Calculated properties

[PBEsol+DMFT] Ba-Mn-Sn compound BaMn2Sn2 in I4/mmm, tetragonal: largest persistent d-electron local moment in the paramagnet = 3.564 μ_B, maximum equal-time d-shell moment = 3.691 μ_B
[DFT (PBEsol)] Mo-Ni compound Mo4Ni3 in Cmmm, orthorhombic, Cr_Mo (15-fold site), 1 in 16: spin polarisation in the vicinity of the Fermi level = -0.21 %, total spin moment ms of the cell = 1.919 μ_B, largest local magnetic moment (spin contribution) = 1.737 μ_B